Calculations on the band of the O-H stretch of OH bonded to Ga and In (one mode per cell) at the reacting site after the step O-SiH2(NEt2)* + H2O → O-SiH2(OH)* + HNEt2 (earlier: SiH2(NEt2)2 binds at O-H and loses NEt2 as HNEt2) on amorphous InGaZnO4 with a surface OH density of 6.9 nm⁻² (cell covering 1.2 square nanometres) with GGA-PBEsol (remark: one small patch, and a learned potential made the glass; the product may have lower forms) yield a mean length of the stretching bonds of 0.973 Å.
With rev-vdW-DF2, we obtain for the band of the antisymmetric Mo-F stretch of F bonded to Mo (mixed with the torsion of NH2 bonded to Si; one mode per cell) at the reacting site after the step N-MoF5* + NH3 → N-MoF4(NH2)* + HF (earlier: MoF6 binds at N-H and loses F as HF; one surface proton had also moved) on NH2/NH-terminated β-Si3N4(0001) (6.0 NH2 nm⁻², 6.0 NH nm⁻²) (cell covering 1.5 square nanometres) (remark: the product may have lower forms) a mean length of the stretching bonds of 1.984 Å.
Calculations on the band of the Si-O stretch of OH bonded to Si (mixed with the bend of OH bonded to Si; motion of the slab's own bonds; the lower in wavenumber of 2 such; 3 modes per cell) at the reacting site after the step O-MoOCl3* + H → O-MoOCl2* + HCl (earlier: MoOCl4 binds at O-H and loses Cl as HCl) on α-cristobalite SiO2(101) slab bearing 4.9 single silanols (≡Si-OH) per square nanometer of surface (cell covering 1.6 square nanometres) with r2SCAN+rVV10 (remark: the product may have lower forms) yield a mean length of the stretching bonds of 1.628 Å, a Cartesian force constant between the bond's two atoms (along the bond) of 26.6 eV/Å² and a share of the named motion in the band of 51 %.
With rev-vdW-DF2, we obtain for the band of the antisymmetric C-H stretch of CH3 bonded to Al (2 modes per cell) at the reacting site after the step AlMe2(OiPr) → AlMe(OiPr)* + Me* on clean Ru(0001) surface (cell covering 1.0 square nanometres) (remark: the product may have lower forms) a mean length of the stretching bonds of 1.103 Å.